First-principles data

| Compound | Symmetry | Theory | E_surf [J/m^2] |
|---|---|---|---|
| Tb2TeS2 (111) | Pnma | r²SCAN | 0.60 |